monoclinic Rh2BaSi2 (space group P21/c), (100) face, top layer Si, then Rh / r2SCAN / tensile surface stress averaged over directions -0.1 N/m
La2SnS5 (space group Pbam), (010) surface, ending in S over La / r2SCAN / tensile surface stress averaged over directions -0.6 N/m
orthorhombic GaCo2Y6 (space group Immm), (011) face, top layer a half layer of Ga, then Y / r2SCAN / tensile surface stress averaged over directions 1.0 N/m
tetragonal Ga2Ru2Mg (space group P4/mbm), (110) face, top layer a half layer of Mg, then Ru / r2SCAN / tensile surface stress averaged over directions 1.4 N/m
orthorhombic Sc5SbS4 (space group Immm), (011) face, top layer a half layer of Sc, then S, Sc, S and Sc / r2SCAN / tensile surface stress averaged over directions -0.5 N/m
orthorhombic Hf3C2N (space group Immm), (001) face, top layer a half layer of HfN, then HfC / r2SCAN / tensile surface stress averaged over directions 0.8 N/m
tetragonal Sn2Ba3 (space group P43212), (105) face, top layer BaSn, then Ba2Sn / r2SCAN / tensile surface stress averaged over directions 0.3 N/m
L12 Pt3Zr (space group Pm-3m), (100) face, top layer a half layer of Pt, then ZrPt / r2SCAN / tensile surface stress averaged over directions 2.1 N/m
orthorhombic HgOHF (space group P212121), (001) face, top layer Hg, then OHF / r2SCAN / tensile surface stress averaged over directions 0.6 N/m
monoclinic AgSbS2 (space group C2/c), (31-2) face, top layer 3 S, then S / r2SCAN / tensile surface stress averaged over directions 0.2 N/m
tetragonal IrMoTa6 (space group I4/mmm), (001) face, top layer a half layer of MoIr, then 2 Ta / r2SCAN / tensile surface stress averaged over directions 1.6 N/m
orthorhombic NiTiP (space group Pnma), (210) face, top layer P, then Ti / r2SCAN / tensile surface stress averaged over directions 3.0 N/m
orthorhombic Mo2N (space group Pbcn), (100) face, top layer a half layer of N, then 2 Mo / r2SCAN / tensile surface stress averaged over directions 0.9 N/m
tetragonal Pt4Co (space group I4/mmm), (105) face, top layer Pt4Co, then Pt4Co / r2SCAN / tensile surface stress averaged over directions 3.8 N/m
CuAl2-type Sn2Fe, (100) face, top layer Sn, then Fe / r2SCAN / tensile surface stress averaged over directions 1.0 N/m
B1 LaSe, (111) face, top layer a half layer of Se, then La / r2SCAN+rVV10 / tensile surface stress averaged over directions 0.5 N/m